* aqueous-phase hydrolysis of the Si-O linkage by water in the SiF3-OSi(OH)3 cluster representing SiO2, cluster-continuum, 1 added explicit waters, pure H2O, addition–elimination via an adduct: ωB97M-V/C-PCM//B3LYP-D4 (remark: this method missed its lab check) free energy of the Si–O bond-breaking transition state TS4 relative to the isolated reactants at 25 °C 40.0 kJ/mol, Gibbs energy ΔG of the post-reactive complex relative to the reactants at infinite separation (25 °C) 29.3 kJ/mol
* Ir in Fm-3m, cleavage through a sheet of interstitial H in the (100) plane, 27.08 H per nm² or 2 per primitive cell of the plane, neutral cell, cut between atomic planes 1.92 Å apart: r2SCAN (remark: the guests by themselves already part the crystal) decohesion energy without relaxation at a separation of 2.2 Å beyond the equilibrium interplanar spacing 0.102 J m-2, rigid separation energy in the large-separation limit 0.108 J m-2